First-principles data

Within r2SCAN on HSE06 geometries, Ga on Al's site next to Hf on Al's site in wurtzite AlN in P63mc (charge 0, spin 1/2, about C1 symmetry, nucleus: Al with 4 N at 1.90 to 1.92 Å, 2.98 Å from the atom with the most spin) (remark: the isotropic part lacks core polarization) is found to have a ²⁷Al isotropic hyperfine coupling constant of 10.1 MHz and a ²⁷Al anisotropic hyperfine constant b (A∥ = a + 2b) of 7.97 MHz.

Within optB88-vdW//rev-vdW-DF2, CF3C(O)2CHC(CF3)O* → hfac* + O* on Ir(100) (hfac: hexafluoroacetylacetonate) (remark: not checked against measurements) is found to have a ΔE_rxn (species adsorbed separately) of -0.61 eV.

Within DFT (r2SCAN), the H-As pair (H_i–As_Ge) in rutile GeO2 in P4_2/mnm, #136 (charge 0, C1 symmetry, local vibrational mode: the 2nd highest of 2, a bend or wag of H across its bond to O) is found to have a ν_harm of 1316 cm^-1, a wavenumber ν̃ in the harmonic approximation for ²H on the defect's H site of 962 cm^-1 and an ω_harm (¹⁶O→¹⁸O, one O at 0.98 Å from defect H) of 1314 cm^-1.

An O atom (bonded to 2 Ga and 1 Zn; 2.97 Å from the defect) at an O vacancy (charge +2; the missing O was bonded to 1 Ga and 2 Zn; nearest metals Ga at 2.3 Å, Zn at 2.4 Å, Zn at 2.9 Å, Ga at 2.9 Å and Ga at 3.1 Å) in amorphous ternary oxide containing gallium and zinc in a mole ratio of 1 to 1 was studied in HSE06 on r2SCAN geometries (remark: such values missed their lab check; a learned potential made the glass), where its oxygen-17 quadrupolar coupling C_Q equals 5.59 MHz.

Within r2SCAN+rVV10//rev-vdW-DF2, N2O on O/Ru(0001) at an O precoverage of 9.8 atoms/nm² (lateral cell area: 1.02 nm²) (remark: the same calculation in rev-vdW-DF2 missed its lab check on clean surfaces; an adsorbed state may be short-lived) is found to have a change in adsorption energy relative to the clean surface (positive = weaker binding) of 0.57 eV.

Ag substituting for Si in 4H-SiC (4H polytype, charge +1, spin 1, on the hexagonal site of Si, about C1 symmetry, nucleus: Si with 4 C at 1.85 to 1.89 Å, 1.85 Å from the atom with the most spin) was studied in hybrid DFT (HSE06) (remark: the isotropic part lacks core polarization), where its isotropic part of the ²⁹Si hyperfine tensor equals 11.2 MHz and its b(²⁹Si) (A∥ = a + 2b) equals -0.30 MHz.

Within rev-vdW-DF2, the band of the O-H stretch of weakly hydrogen-bonded OH bonded to Ga and Si (one mode per cell) at the reacting site after the step O-SiMe3* + GaMe3 → O-GaMe2* + SiMe4 (earlier: SiMe3(NMe2) binds at O-H and loses NMe2 as HNMe2) on alpha-cristobalite SiO2 (101) surface carrying 4.9 × 10¹⁴ single silanols/cm² (A_cell = 1.6 nm²) (remark: not checked against measurements; the product may have lower forms) is found to have a surface-normal component of the infrared intensity per cell of 0.2 km/mol.

Within harmonic transition-state theory on rev-vdW-DF2, the elementary step Si3H8(ads) + F(ads) → SiH3SiH2SiH2(ads) + HF(ads) on Si-terminated ZrSi2(021) with axes c < a < b (remark: this method missed its lab check on barriers; the path may rise further; a lower path, on which other bonds change too, may exist; only an estimate, as no saddle converged) is found to have a log10 k_b (s⁻¹ per site, unit coverages) at 300 °C of 6.9.

P substituting for O in m-HfO2 (3-coordinated O site, q = -1, off-centre P, free-carrier scattering excluded, 1e20 cm^-3, cell setting a < b < c) was studied in PBEsol (partly with r2SCAN force constants) + T-matrix and Boltzmann transport (remark: the same calculation in r2SCAN missed its lab check on dopants that give free carriers; the defect's scattering is probably a little low; the host's anharmonic force constants fit less well than usual), where its lattice thermal conductivity along the a axis at 300 K equals 10.1 W/mK, its b-axis lattice thermal conductivity κ_lat at 300 K equals 11.4 W/mK and its phonon thermal conductivity normal to the (001) plane at 300 K equals 8.87 W/mK.

An N atom (in C8H24N4Ta; bonded to 2 C and Ta; accepting an H bond from O; one of 2 alike) of the adsorbed product of the step O-H* + Ta(NMe2)5 → O-Ta(NMe2)4* + HNMe2 on bixbyite-phase In2O3(111) after hydroxylation, with 3.4 OH/nm² in bridging positions (adsorbed at a surface density of 0.56 × 10¹⁴ per cm²) was studied in PBEsol ΔSCF on r2SCAN+rVV10 geometries (remark: its lab check passed, but had no case like this; the product may have lower forms), where its N 1s binding energy (referenced to the vacuum level of the adsorbate-free surface, calibrated to one measured line) equals 402.50 eV.

Interstitial Fe in cubic BAs in F-43m (charge +1, 3 unpaired electrons) was studied in HSE06 (partly with r2SCAN force constants) + T-matrix (remark: not checked against measurements; leaves out scattering by the defect's spin or reorientation; rough, as its electronic state depends on the k-points), where its lowest resonance frequency of phonon scattering from scattering phase shifts, sharp and broad resonances alike equals 4.1 THz.

Within r2SCAN+rVV10, the band of the rock of NH2 bonded to Si (mixed with the antisymmetric Si-N stretch of NH bonded to two Si; 2 modes per cell) at the reacting site before the step N-H* + SiH3(NiPr2) → N-SiH3* + HNiPr2 on β-Si3N4(0001) (NH2: 6.0 nm⁻², NH: 6.0 nm⁻²) (A_cell = 1.5 nm²) (remark: less sure, as it couples to atoms that were held) is found to have a contribution of the assigned motion to the band of 66 %.

Within hybrid DFT (HSE06), N-vacancy defect near the interface between Si3N4 and GaN(1-100) (4.4 Å inside the GaN layer from interface no. 2, 4-fold Ga coordination) (remark: one site in one model; this method missed its lab check) is found to have a thermodynamic transition level ε(0/-1) relative to the valence band maximum of amorphous Si3N4 of 2.11 eV and a trap level (0/-1) below E_C of a-Si3N4 of 2.33 eV.

Within DFT (LDA), Al- and P-codoped o-HfO2 (Pca2₁), Al at 3.12% and P at 3.12% of the cation sublattice (fully relaxed Hf30AlPO64 supercell, one special quasi-random structure) (remark: not checked against measurements; a more distorted form of the stress-free polar phase is lower) is found to have a tr(ε_∞)/3 of 5.05.

GaN:Mg (P63mc, [Mg] = 2.7×10²¹ cm⁻³, 6.25% of Ga sites) (non-SOC calculation, ordered array of neutral impurities, host at its undoped r2SCAN lattice constants) was studied in HSE06 on r2SCAN geometries (remark: not checked against measurements; unreliable, as the coarse k-mesh may polarize the carriers falsely), where its valence band edge spin splitting (minority minus majority) equals 0.442 eV and its conduction band edge spin splitting (minority minus majority) equals 0.027 eV.

Within hybrid DFT (HSE06), the O-site F dopant in amorphous InGaZnO (In/Ga/Zn = 4/1/1) (O site with Ga–O = 1.82 Å and In–O = 2.11, 2.17 Å before defect formation) (remark: a learned potential made the glass; not checked against measurements; one site in one model) is found to have a Fermi level, counted upwards from the conduction band minimum, at which the ion takes two electrons and parts into a neutral O vacancy and a distant ion (charge +1) of 0.70 eV.

Mn in an interstitial position in TiTaN2 in I4_1/amd, #141 (ordered alloy) was studied in optB86b-vdW on r2SCAN geometries (remark: not checked against measurements), where its Mn defect formation energy (reference: elemental bulk Mn) equals 5.65 eV.

Within PBEsol on r2SCAN geometries, the W recoil in WS2 (2H form, one trajectory with 32.6 eV transferred to an atom bound to 6 sulfur atoms, supercell of 150 atoms at 0 K on the r2SCAN+rVV10 lattice, initial momentum approx. 3° off [-1010] and 38° off the direction toward a bonded neighbour, its line passing 1.5 Å from the S site 1.9 Å further on) (remark: not checked against measurements; run without spin, though a magnetic state lies lower) is found to have a stored energy of the relaxed damage of 9.94 eV.

Within LAK ΔSCF on r2SCAN geometries, a Ga atom (neighbours O at 1.91, 1.91, 1.96 and 2.01 Å; H at 1.57 Å; nearest metal Ga at 2.77 Å; 1.57 Å from the defect) at an O vacancy with one H 2.1 Å away (charge -1; as H on metal; the missing O was bonded to 3 Ga; the metals nearest to the vacant site are Ga at 1.4 Å, Ga at 1.6 Å, Ga at 2.2 Å, Ga at 3.2 Å and Ga at 3.6 Å) in non-crystalline Ga2O3 (remark: not checked against measurements; a learned potential made the glass; metals trap two of the electrons; without the cell's charged background, about 0.2 eV higher per unit of positive charge) is found to have a Ga 2p XPS binding energy shift vs. the mean over Ga atoms in the defect-free film of -0.38 eV.

Ge on Al's site next to Si on Al's site in alpha-Al2O3 in R-3c (charge -1, spin 1/2, about C3 symmetry, nucleus: O with 3 Al at 1.80 to 1.87 Å and 1 Ge at 2.04 Å, 2.04 Å from the atom with the most spin, mean of 3 alike) was studied in hybrid DFT (HSE06) (remark: this charge is never the stable one), where its ¹⁷O Fermi contact term equals 7.47 MHz, its anisotropic ¹⁷O hyperfine coupling constant b (A∥ = a + 2b) equals -3.74 MHz, its ¹⁷O C_Q equals -2.38 MHz, its asymmetry parameter η equals 0.83, its atomic spin population (Voronoi partitioning) equals 0.024 electrons and its s-orbital spin population in the atom's PAW sphere equals -0.001 electrons.

Within r2SCAN on HSE06 geometries, Cu on Hf's site in HfSiO4 in I41/amd (charge -2, spin 1/2, about C2v symmetry, nucleus: O with 1 Si at 1.62 Å, 1 Cu at 2.06 Å and 1 Hf at 2.19 Å, 2.06 Å from the atom with the most spin, mean of 2 alike) is found to have a ¹⁷O C_Q of 3.45 MHz and an atomic spin population (Voronoi partitioning) of 0.053 electrons.

The recoil ejection of Mo from the surface of (110)-oriented molybdenum with 3.6 × 10¹⁴ fluorine atoms/cm² added to its bare surface (0 K, 0.84 nm² cell, one trajectory: Mo kicked outward along the normal with 8.331 eV, 10 Mo-Mo and 1 Mo-F bonds to the surface, 1.43 Å below the topmost atom) was studied in r2SCAN molecular dynamics, where its change in potential energy ΔU at t = 14.27 fs equals 1.14 eV, its change in potential energy ΔU at t = 26.73 fs equals 2.29 eV, its change in potential energy ΔU at t = 43.61 fs equals 3.38 eV, its change in potential energy ΔU at t = 62.63 fs equals 4.69 eV, its change in potential energy ΔU at t = 82.24 fs equals 5.41 eV and its change in potential energy ΔU at t = 108.39 fs equals 6.45 eV.

Within hybrid DFT (HSE06), the In-Au pair (In_Si–Au_Si) in Si (charge +1, spin 1/2, about Cs symmetry, nucleus: Si with 3 Si at 2.34 to 2.35 Å and 1 Au at 2.40 Å, with the most spin) is found to have an atomic spin population (Voronoi partitioning) of 0.209 electrons, a s-orbital spin population in the atom's PAW sphere of 0.008 electrons, a net p-electron spin within the atom's projector augmented-wave sphere of 0.086 electrons and a d contribution to the site's PAW-sphere spin magnetisation of 0.001 electrons.

Within HISS, interstitial H near the interface of HfO2 on GaAs(110) (0.2 Å into the GaAs from interface 2, the lower (110) face of GaAs against HfO2, bonded to 1 O at charge +1, bonded to 2 Hf at charge -1, Fermi level at the VBM of GaAs, against H2 molecules) (remark: one site in one model; its depth differs with its charge; not checked against measurements) is found to have a ΔE_f, charge state -1 of 1.43 eV.

Within DFT (r2SCAN), a Ga atom (bonded to 4 O; 2.50 Å from the defect) at an O vacancy with one H 2.2 Å away (charge -1; as H on metal; the missing O was bonded to 3 Ga; the metals nearest to the vacant site are Ga at 1.5 Å, Ga at 1.6 Å, Ga at 2.2 Å, In at 3.2 Å and Ga at 3.4 Å) in amorphous In-Ga oxide (In:Ga = 1:5) (remark: not checked against measurements; a learned potential made the glass; metals trap two of the electrons, and in HSE06 such forms are almost never as stable as charge +1; without the cell's charged background, about 0.2 eV higher per unit of positive charge; with the core hole its sign may differ) is found to have an initial-state contribution to the Ga 1s binding energy shift from the average over Ga atoms in the defect-free film of -0.13 eV and an initial-state Ga 1s core-level shift (CLS) from the same atom's binding energy in the pristine structure of -0.09 eV.

a monolayer of In2SeTe2 adopting the α-In2Se3 structure, layer sequence Te–In–Te–In–Se from top to bottom (AbBaC stacking (polar), lattice optimized for this stacking, energy zero at the polar form with the 4-fold metal below) was studied in DFT (LDA) (remark: not checked against measurements; rough, as the gap is nearly or fully closed; the gap closes away from the polar form, so it's sensitive to the k-mesh), where its energy relative to the polar phase equals 7.67 meV per 5-atom cell.

Within HISS, Al on Si's site with added H near the interface of nitrided SiO2 on the polar faces of 4H-SiC (0.5 Å into 4H-SiC from interface 1, Si face (0001) of 4H-SiC against nitrided SiO2) (remark: one site in one model; shallow levels aren't counted; its depth differs with its charge) is found to have a q(E_F = E_VBM), 4H-SiC of 0.00 e and a q at E_F = E_CBM (4H-SiC) of -2 e.

Within HISS, Au on Zr's site in monoclinic ZrO2 in P21/c (net spin 1 μB at charge -2 and 0 μB at charge -3, in a metastable form at charge -3) is found to have an offset ΔQ of the potential energy curve minima for charge states -2 and -3 of 4.57 amu^½ Å and a maximum atomic displacement between charge states -2 and -3 of 0.39 Å.

Within HSE06 on r2SCAN geometries, an O atom (bonded to 1 In and 2 Ga at 1.93 to 2.14 Å) in a-In–Ga–Zn–O with cation ratio In:Ga:Zn = 1:4:1 (defect-free, melt-quenched sample 5) (remark: such values missed their lab check; a learned potential made the glass) is found to have an oxygen-17 quadrupolar coupling C_Q of 5.89 MHz.

Within HSE06 on r2SCAN geometries, a Zn atom (with a share of the trapped electrons; neighbours O at 1.96, 2.06 and 2.08 Å; nearest metal Zn at 2.62 Å; 1.84 Å from the defect) at an O vacancy holding one H (charge -1; as H on metal; the missing O was bonded to 1 In and 3 Zn; nearest metals In at 1.5 Å, Zn at 1.8 Å, Zn at 1.9 Å, Zn at 2.2 Å and In at 3.3 Å) in amorphous ternary oxide containing indium and zinc in a mole ratio of 1 to 3 (remark: such values missed their lab check; a learned potential made the glass; it may ionize in a larger cell; metals trap two of the electrons, and in HSE06 such forms are almost never as stable as charge +1) is found to have a C_Q(⁶⁷Zn) of 14.6 MHz and an electric field gradient asymmetry parameter of 0.75.

An O atom (neighbours Ga at 1.84 Å (which has 4 O), Ga at 1.91 Å (5 O), Ga at 1.98 Å (5 O)) in amorphous Ga-Zn oxide (Ga:Zn = 5:1) (defect-free, quenched sample 5) was studied in LAK ΔSCF on r2SCAN geometries (remark: not checked against measurements; a learned potential made the glass), where its O 1s XPS binding energy shift vs. the mean over O atoms in the defect-free film equals -0.15 eV.

Within rev-vdW-DF2, the conversion of adsorbed CH3CH2OH and adsorbed fluorine into adsorbed CH3CH2O and adsorbed HF on Pt(111) is found to have a r(O···H) of the scissile bond in the transition structure of 1.40 Å, a TS H···F distance (bond formation) of 1.02 Å, a ν_imag of the transition state (magnitude, slab frozen) of 32 cm^-1, a Q_ads^TS (Bader, net) of -0.42 e and a zero-point energy correction to the forward activation energy of -0.06 eV.